Compound  Space group  System  Theory  Remark  Result
MgZnSn2Se4  Pm  1 + 1 superlattice  DFT (PBEsol)  -  density 5.022 g cm⁻³; mean distance to the closest neighbouring atom 2.574 Å; lattice constant a 4.058 Å; unit-cell edge length b 4.214 Å; c lattice constant 12.43 Å; β angle of the conventional unit cell 90.84 °
PtKCsC2  No. 10  periodic 1/1 multilayer  HSE06@PBE  -  calculated band gap E_g 1.43 eV
VHfO4  No. 65  periodic 1/1 multilayer  DFT (PBEsol)  -  net spin moment 0.17 μB per atom
In2SeS  -  2D form, bilayer, parallel stacking, Se over S  PBE+D2  doubtful  electron affinity 4.86 eV